Calculated properties

r²SCAN+rVV10 run on rearranged model of F-containing a-HfO2 with HF adsorbed at an areal density of 1.7 nm⁻², 1.20 nm² surface cell (remark: a rebuilt layer, which a real surface needn't reach; one patch of a glass that a learned potential made) finished: mean Bader charge of lifted surface O bonded to 2 H from the added atoms, before modification = -1.34 e, ⟨q_Bader⟩ after modification, lifted surface O bonded to 2 added H = -1.22 e, mean intact O–Hf back-bond length prior to modification for a raised surface O atom that binds 2 added H = 1.982 Å, mean intact O–Hf back-bond length after modification for a raised surface O atom bound to 2 added H = 2.243 Å
DFT (PBEsol) run on bcc Mo, vacancy-assisted diffusion of substitutional vanadium on molybdenum sites, path: the lowest for long-range travel (remark: a rival form or path lies close; this method missed its lab check) finished: minimum eigenvalue of ΔPij = Pij(saddle) − ⟨Pij(ground state)⟩, averaged over orientations, P being the elastic dipole tensor (positive for expansion) = -1.7 eV, intermediate principal value of the saddle-point elastic dipole tensor relative to the orientation-averaged ground state (positive = expansive) = 3.4 eV, largest eigenvalue of ΔPij = Pij(saddle) − ⟨Pij(ground state)⟩ averaged over orientations (positive for lattice expansion) = 3.4 eV
CCSD(T)//ωB97X-D3(BJ) run on electron-induced heterolytic cleavage of gas-phase YF into the Y cation and the F anion (remark: not checked against measurements; a ground state's spin is unsure) finished: thermodynamic threshold energy at 0 K = 9.77 eV
r²SCAN-D4/SMD//B3LYP-D4 run on HF-induced Ge-H cleavage in Ge(GeH3)2F-H (Ge cluster model, aqueous), microsolvated by 3 extra waters, 1 mol/L etchant, associative route (remark: this method missed its lab check; in ωB97M-V/SMD it lies below a neighboring minimum, so is no barrier from that side) finished: ΔG(separated reactants → TS1) for Ge-F formation with 2 H transfers at 25 °C = 33.4 kJ/mol
hybrid DFT (HSE06) run on Mg/Mo co-substituted wurtzite AlN with cation-site fractions of 12.5% Mg and 4.17% Mo, zero stress, one Al40Mg6Mo2N48 special quasirandom structure (SQS) finished: longitudinal acoustic velocity along c (open circuit) = 9.85 km s⁻¹
transition-state theory on ωB97M-V//PBE0-D3(BJ) run on the gas-phase reaction Ge(dmamp)2 + NH3 → Ge(NH2)(dmamp) + Hdmamp, dmamp: 1-dimethylamino-2-methyl-2-propoxo (remark: not checked against measurements; the barrier from the reactants' complex may be much higher) finished: log10 of the rate per molecule in s⁻¹ at a co-reactant partial pressure of 100 Pa and 200 °C = -7.8, log10 of the rate per molecule in s⁻¹ at a co-reactant partial pressure of 100 Pa and 300 °C = -6.1, log10 of the rate per molecule in s⁻¹ at a co-reactant partial pressure of 100 Pa and 400 °C = -4.8
hybrid DFT (HSE06) run on α-Al2O3 [R-3c], aluminum-site yttrium, total spin moment of 1 μB in the +1 charge state and 0 μB in the 0 charge state (remark: from an extrapolated curve; such barriers missed their lab check, and real ones can be far lower) finished: hole capture barrier Eb (classical, CCD, initial charge state q = 0) = 0.16 eV, Marcus barrier for hole capture in charge state 0 = 0.19 eV
PBE0-D3(BJ)//ωB97X-D3(BJ) run on the gas-phase ion-pair formation e⁻ + SnOF2 → SnF2⁺ + O⁻ + e⁻ (remark: not checked against measurements) finished: thermodynamic threshold energy at 0 K = 11.41 eV
DFT (r2SCAN) run on fcc Cu Σ5(210)[001] symmetric tilt grain boundary with substitutional Pb, one Pb atom per 0.14 nm² of GB area, tension normal to the GB at 0 K, lateral lattice parameters fixed, 30-site bicrystal, minimum width 3.6 Å, GB spacing 12 Å, strain relative to the length of the clean bicrystal finished: distance between the Cu-Cu neighbours that the load stretches most (at the highest stress) = 4.04 Å, radius of the largest void, to the nearest nucleus (at the highest stress) = 2.4 Å, largest lateral slip between neighbouring atoms (at the highest stress) = 0.2 Å
hybrid DFT (HSE06) run on wurtzite GaN [P63mc], interstitial Cl, with the pure elements as reservoirs (remark: a lower state may be missing; not checked against measurements) finished: energy of defect formation with the Fermi level at the gap centre = 6.07 eV, stable charge state q at midgap EF = 1 e, formation energy at the VBM for charge state +1 = 4.46 eV, formation energy at the VBM for charge state -1 = 9.72 eV
detailed balance with unit sticking on optB88-vdW//rev-vdW-DF2 run on IrF3 adsorbed on Si-terminated IrSi(011) (axes b < a < c) (remark: the same calculation in rev-vdW-DF2 missed its lab check on binding energies; some starts fell apart, so it may be short-lived) finished: desorption rate constant at 200 °C, log10(k/s⁻¹) = -34.6, desorption rate constant at 300 °C, log10(k/s⁻¹) = -25.4, desorption rate constant at 400 °C, log10(k/s⁻¹) = -19.0
PBE0-D3(BJ)//ωB97X-D3(BJ) run on the gas-phase dissociative ionization e⁻ + TeBr2 → TeBr + Br⁺ + 2 e⁻ (remark: not checked against measurements) finished: thermodynamic threshold energy at 0 K = 13.85 eV
rev-vdW-DF2//r²SCAN+rVV10 run on amorphous Si3N4, surface groups: 4.3 NH2/nm² + 4.3 NH/nm², reaction N-H* + MoCl5 → N-MoCl4* + HCl at a full inhibitor layer of acetic acid (bound by AcOH + NH2* → C2H3O2* + NH3; 4.3 per nm²), less one molecule per cell,, 1.16 nm² supercell (remark: not checked against measurements; its edge-sharing tetrahedra may be unusually reactive; one patch of a glass that a learned potential made; the by-product is still bonded; the slab has a lower form) finished: ΔE (separated reactants → intermediate with by-product still attached) = -1.01 eV
HSE06 (relaxed in HSE06) run on fluorine-on-oxygen substitutional defect in amorphous indium-gallium-zinc oxide (In:Ga:Zn molar ratio of 1:1:2), site: O, original bonds: O–Ga 1.79 Å, O–Ga 1.85 Å, O–Zn 1.94 Å (remark: a learned potential made the glass; not checked against measurements; one site in one model) finished: transition level (+/-) below Ec = -0.70 eV
PBEsol on rescaled r²SCAN geometries (VASP) run on Ru [Fm-3m], Os on Ru's site at the intrinsic stacking fault on (111) (remark: not checked against measurements) finished: segregation energy at the site closest to the fault plane (negative = bound) = 0.001 eV
ωB97M-V//ωB97X-D3(BJ) run on electron-impact cracking of MnCl(CO) gas to Mn(CO)⁺ + Cl + 2e⁻ (remark: not checked against measurements) finished: thermodynamic threshold energy at 0 K = 11.04 eV
r²SCAN+rVV10//rev-vdW-DF2 run on dissociation of Ta(NH)F4* into Ta(NH)F3* and F* on N-terminated ε-TaN(10-11) (remark: this method puts whole depositions too far uphill) finished: ΔE of reaction with adsorbates at infinite separation = -1.14 eV
r²SCAN+rVV10 run on a free-standing (011) film of 8 cation layers cut from polar orthorhombic (Pca21) Hf0.5Zr0.5O2, polar axis c, Hf and Zr in alternate planes, with 4 H2O taken up on each face per 37 Å² cell (remark: not checked against measurements) finished: relative polar displacement (film center/bulk, along P_bulk) = 67 %, in-plane polar displacement of cations relative to anions at the film centre (magnitude) = 0.202 Å, polar displacement Δz (cation minus anion) in the central layers of the slab, toward the positive surface = 0.071 Å
r²SCAN-D4//ωB97X-D3(BJ) run on gas-phase ion-pair formation e⁻ + HfCp(NH2)2 → HfCp(NH2)⁺ + NH2⁻ + e⁻ (remark: not checked against measurements) finished: thermodynamic threshold energy at 0 K = 9.75 eV
LAK on r²SCAN geometries run on non-crystalline In–Ga–Zn oxide with [In]:[Ga]:[Zn] = 2:2:1, O atom (bonded to 1 Ga and 2 Zn; to 2 Ga and 2 Zn without the defect; 3.03 Å from the defect) at interstitial H (charge -1; as H on metal; nearest metals Ga at 1.6 Å, Ga at 2.4 Å, Zn at 2.5 Å, Zn at 3.0 Å and In at 3.5 Å) (remark: such values missed their lab check; a learned potential made the glass; usually not the lowest form at this charge; includes a lasting rearrangement of the glass) finished: C_Q (e²qQ/h) of ¹⁷O = 3.58 MHz
HSE06 on r²SCAN geometries run on SiC [P63mc], interstitial C at the C core of the basal 90° Shockley partial, 4H polytype, Burgers vector 1/3⟨1-100⟩, line along ⟨11-20⟩, glide plane (0001), core structure: glide set, with the double-period reconstruction, one defect per 12.3 Å of line (remark: not checked against measurements) finished: ε(-1/-2) − E_VBM in the bulk = 2.69 eV
LAK run on CaCu5-type LaCu5, crystal structure from r2SCAN finished: ballistic conductance per unit area across the (0001) plane = 0.903 ×10¹⁵ S/m², ballistic conductance per unit area across the (10-10) plane = 0.582 ×10¹⁵ S/m², ballistic conductance per unit area across the (11-20) plane = 0.592 ×10¹⁵ S/m², ballistic conductance per unit area across the (10-11) plane = 0.831 ×10¹⁵ S/m²
PBE0-D3(BJ)/SMD//B3LYP-D4 with no outer waters run on the aqueous conversion of [Hf(NH2O)(OH)(H2O)5]²⁺ (distorted dodecahedral, singlet, ligand bound by 1 O on N and 1 amine N) to [Hf(NH2OH)(OH)2(H2O)4]²⁺ (pentagonal bipyramidal, singlet, ligand bound by 1 O on N, protonated at amine N), balanced by liquid water; ligand, in any protonation state: hydroxylamine (remark: not checked against measurements) finished: standard Gibbs energy change at 25 °C = -11.5 kJ/mol
r²SCAN on an unrelaxed geometry taken from a crystal run on gaseous Ta(C5Me5)(C7H7) (C7H7 has SMILES C1=CC=C[CH-]C=C1), from the crystal with space group Pnma, 4 formula units per primitive cell, an ordered model of a disordered crystal finished: energy of the S = 3/2 state relative to the S = 1/2 state = 284 kJ/mol